Computed values

Within r²SCAN, BaZnGa3 (I-4m2) is found to have a density of states within about 0.2 eV of the Fermi level of 0.332 states/eV per atom, a Drude plasma energy (mean over directions) of 4.965 eV, a Drude plasma energy (in the basal plane) of 5.245 eV, a Drude plasma energy (along c) of 4.352 eV, a resistivity times mean free path, ρλ (mean over directions) of 16.18 10⁻¹⁶ Ω m² and a resistivity times mean free path, ρλ (in the basal plane) of 14.52 10⁻¹⁶ Ω m².